r2SCAN predicts that CrNbF6 (I4/mmm, tetragonal) has an enthalpy of formation of -3.0 eV/atom.

r2SCAN predicts that lithium gallate (I-42d, tetragonal) has a volumetric mass density of 4.21 g/cc, an E_compound − E_competing phases of 17 meV per atom and an E_coh per atom of 4.72 eV/atom. In experiments on LiGaO2 (orthorhombic, class 2mm, Pna21), the density is 4.19 g/cm³.